Calculated properties

formula & symmetry & case & theory & remark & result & expt. \\
\hline
Ba4SrSn3O12 & Im-3m & - & DFT-PBEsol & - & length of lattice vector a 8.510 Å & - \\
Al3CuNi2Y3 & - & thin (10-10)-oriented layer, ≈12-Å-thick layer with the outermost Y substituted by La, indices in the ordered crystal's lattice basis & HSE12 & - & calculated E_gap 0.00 eV & - \\
tetragonal AgCuPS4 & I-4 & Ge substituting for P (Ge_P), on 1 of 5 sublattice sites & DFT (r2SCAN) & - & electronic density of states near the Fermi level (within about 0.4 eV) 0.604 states/eV per atom & - \\
Fe2Ge8As3P5 & P1 & - & PET-OMat-S (machine-learned potential) & - & E_f -0.11 eV per atom & - \\
Ga6As5Sb & Cm & - & hybrid DFT (HSE06) & - & E_f -0.28 eV per atom & - \\
tetragonal Ag4CaSr3 & P4/mmm & neutral Sr vacancy (V_Sr) (site 2 of 3), 32-atom supercell, referenced to the pure elements & r2SCAN+SOC & - & defect formation enthalpy ΔHf 1.49 eV & - \\
trigonal Pb2S2SnTe & P-3m1 & (10-10) surface, thickness t = 3.7 Å & hybrid DFT (HSE06) & doubtful: the cell's symmetry or starting geometry may have kept it from a lower structure & specific surface energy 0.40 J m⁻² & - \\
half-Heusler ErNiSb & F-43m & (110) surface, thickness t = 8.8 Å & DFT-PBEsol & - & specific surface energy 1.28 J m⁻² & - \\
monoclinic LaNbO4 & - & As substituting for Nb (As_Nb), on 1 of 4 sublattice sites & hybrid DFT (HSE06) & doubtful: the cell's symmetry or starting geometry may have kept it from a lower structure & length of lattice vector a 7.568 Å; b 11.69 Å; c-axis lattice parameter 5.351 Å; ΔV_atom/V_atom 0.096 % & - \\
tetragonal CuOSeY & P4/nmm & (100) surface, thickness t = 5.8 Å & DFT (r2SCAN) & - & EA 2.66 eV & - \\
monoclinic CaO8V3 & C2/m & (110) surface, thickness t = 4.7 Å & DFT (r2SCAN) & - & highest spin magnetic moment among all atomic sites 0.824 Bohr magnetons & - \\
La2Se3 & P21/m & (001) surface, 8.4 Å film & DFT-PBEsol & - & calculated minimum direct energy gap 1.073 eV & bulk La2Se3 (I-43d): band gap = 2.3 eV \\
KSr2BiO5 & Immm & - & DFT (r2SCAN) & - & calculated E_gap 1.83 eV & - \\
cubic PPu4Sb3 & Pm-3m & - & hybrid DFT (HSE06) & - & calculated E_gap 0.00 eV & - \\
Mo2Ga2C & P63/mmc & Ge substituting for Ga, 1 in 16 & DFT (r2SCAN) & - & ΔE_sub 0.05 eV & - \\
trigonal Mg2O8Sb2Sr & P-3 & - & MS2 & - & E_f -2.12 eV per atom & - \\
hexagonal Ga3Mg3Ru2 & P-62m & neutral Ga-on-Mg antisite defect (Ga_Mg), 24-atom host supercell & DFT (r2SCAN) & - & electronic density of states near the Fermi level (within about 0.4 eV) 0.459 states/eV per atom & - \\
orthorhombic Cu2Sr2Zn & Immm & - & r2SCAN+SOC & - & electronic density of states near the Fermi level (within about 0.2 eV) 0.477 states/eV per atom & - \\
tetragonal Al3CuPd4 & P4/mmm & (110) surface, thickness t = 10.7 Å & SCAN+rVV10 & doubtful: it includes the strain energy of another functional's geometry & specific surface energy 1.69 J m⁻² & - \\
Cd3ZnS2Se2 & Amm2 & - & DFT (LDA) & doubtful: it includes the strain energy of another functional's geometry & E_f -0.53 eV per atom & - \\
Sc6GeS5 & C2/m & - & DFT (LDA) & - & electronic density of states near the Fermi level (within about 0.4 eV) 0.460 states/eV per atom & - \\
orthorhombic CdSbTl & Pnma & (010) surface, thickness t = 9.9 Å & hybrid DFT (HSE06) & - & calculated minimum direct energy gap 0.974 eV & - \\
tetragonal BiIn2SbSn2 & P-4m2 & - & hybrid DFT (HSE06) & doubtful & electronic density of states near the Fermi level (within about 0.4 eV) 0.232 states/eV per atom & - \\
ordered K$_{0.5}$Na$_{0.5}$SrCl$_{3}$ & R3 & substitutional Rb impurity at the K site, 1/4 substitution & DFT (r2SCAN) & - & length of lattice vector a 7.452 Å; c-axis lattice parameter 19.61 Å; mean distance between the dopant and its 6 nearest neighbours 3.250 Å; ΔV_atom/V_atom 0.881 % & - \\